DFT results

formula	symmetry	case	functional	remark	result
Al1 B2	P6/mmm, no. 191	Cr(Al), x_Cr = 4.17%	DFT (PBEsol)	-	mean density of states in a window of roughly ±0.4 eV centred on E_F 0.140 states/eV per atom
Co1 Hf2 Sn1	P2_1/m, no. 11	-	HSE06 hybrid DFT	-	mean density of states in a window of roughly ±0.4 eV centred on E_F 0.544 states/eV per atom
La5 Mg6 Sr1	Immm, no. 71	-	vdW-DF3-opt1	-	mean density of states in a window of roughly ±0.4 eV centred on E_F 1.048 states/eV per atom
Ge1 Ni5 Pt1 Si5	Pm, no. 6	B(i)⁰, 24 atoms/cell	DFT (PBEsol)	-	mean density of states in a window of roughly ±0.4 eV centred on E_F 0.346 states/eV per atom
Al7 Ge1 Mg4	C2, no. 5	widely separated impurity pair	r2SCAN-L	-	mean density of states in a window of roughly ±0.4 eV centred on E_F 0.422 states/eV per atom
Nb2AlC MAX phase	P6_3/mmc, no. 194	Mg(Al), x_Mg = 25%	vdW-DF-cx	-	mean density of states in a window of roughly ±0.4 eV centred on E_F 0.434 states/eV per atom
Ge1 Mn2	P6_3/mmc, no. 194	Ga(Ge), 1 out of 12	HSE12s	-	mean density of states in a window of roughly ±0.4 eV centred on E_F 0.398 states/eV per atom; spin polarization near the Fermi level -49.78 %; total magnetic moment per cell 84.04 μB; max. atomic spin moment m_s 3.751 μB
Al4 Gd1 Ge2 Ni1	R-3m, no. 166	Si(Ge), 1 out of 8	HSE06 hybrid DFT	-	mean density of states in a window of roughly ±0.4 eV centred on E_F 0.185 states/eV per atom; total magnetic moment per cell 28.03 μB; max. atomic spin moment m_s 7.090 μB
Mg11 Ni1 Sr1	P-1, no. 2	N(i)⁰, 26 atoms/cell	HSE06 hybrid DFT	-	mean density of states in a window of roughly ±0.4 eV centred on E_F 0.407 states/eV per atom
Nb6 Si5	C2/c, no. 15	V(Si)⁰ (next to 8 Nb and 2 Si), 44 atoms/cell	r2SCAN meta-GGA	-	mean density of states in a window of roughly ±0.4 eV centred on E_F 0.512 states/eV per atom
Hf3NbMo2N6	R3	W substituting for Hf (site 3 of 3), 1 in 12	r2SCAN+D3(BJ)	-	mean density of states in a window of roughly ±0.4 eV centred on E_F 0.242 states/eV per atom
In1 S6 Ti3	R-3, no. 148	V(Ti)⁰ (site 1 of 2), 40 atoms/cell	DFT-LDA	doubtful	mean density of states in a window of roughly ±0.4 eV centred on E_F 0.315 states/eV per atom
Mg1 Nb1 Zn2	P4/mmm, no. 123	V(Zn)⁰, 32 atoms/cell	r2SCAN meta-GGA	-	mean density of states in a window of roughly ±0.4 eV centred on E_F 0.343 states/eV per atom
Mn3 Nb2 Pd1	P6_3/mmc, no. 194	Ag(Pd), 1 out of 6	DFT (PBEsol)	doubtful: the average over energy may be far from the value at the Fermi level itself, and can even change the other way	mean density of states in a window of roughly ±0.4 eV centred on E_F 0.979 states/eV per atom
Ca1 Cu1 O2	P4/mmm, no. 123	-	MS2	-	mean density of states in a window of roughly ±0.4 eV centred on E_F 0.171 states/eV per atom
La6 Pd1 Pt2 Ru1	R3, no. 146	-	HSE06 hybrid DFT	-	mean density of states in a window of roughly ±0.4 eV centred on E_F 0.652 states/eV per atom
Hf4 Os1 Ru1 Ti2	P4/mmm, no. 123	-	WC	-	mean density of states in a window of roughly ±0.4 eV centred on E_F 1.151 states/eV per atom
Ga3 La1 Zn1	I4mm, no. 107	Ge(Ga) (5-fold site), 1 out of 15	DFT (PBEsol)	-	mean density of states in a window of roughly ±0.4 eV centred on E_F 0.297 states/eV per atom
Ag4 Au3 In5	Cm, no. 8	Cd(In) (next to 4 Ag, 2 Au and 3 In), 1 out of 15	HSE06 hybrid DFT	-	mean density of states in a window of roughly ±0.4 eV centred on E_F 0.232 states/eV per atom
Cu5 Ga7 Sc1	Cm, no. 8	Al(Ga) (next to 4 Cu, 9 Ga and 1 Sc), 1 out of 14	HSE06 hybrid DFT	-	mean density of states in a window of roughly ±0.4 eV centred on E_F 0.217 states/eV per atom
Ag5 La1	F-43m, no. 216	N(i)⁰, 24 atoms/cell	HSE06 hybrid DFT	-	mean density of states in a window of roughly ±0.4 eV centred on E_F 0.384 states/eV per atom
Au4 Ti1	I4/m, no. 87	-	HSE06 hybrid DFT	doubtful: the average over energy may be far from the value at the Fermi level itself, and can even change the other way	mean density of states in a window of roughly ±0.4 eV centred on E_F 0.487 states/eV per atom
Ti5ZnAl2	C2/m	Cd substituting for Al, 1 in 8	r2SCAN+rVV10+SOC	-	mean density of states in a window of roughly ±0.4 eV centred on E_F 0.945 states/eV per atom
Cr1 N4 V2 W1	P-6m2, no. 187	S(N) (next to 3 V and 3 W), 1 out of 16	r2SCAN+rVV10	-	mean density of states in a window of roughly ±0.4 eV centred on E_F 0.525 states/eV per atom